DFT results

| Crystal | Symmetry | Case | Functional | Near-Fermi-level density of states (DOS, window half-width ≈ 0.4 eV) [states/eV per atom] |
|---|---|---|---|---|
| TaAg3 | P4/mmm | - | PBEsol | 0.570 |
| rhombohedral Ba3Au4 | No. 148 | neutral Ba vacancy (VBa), 28-atom cell | r2SCAN | 0.471 |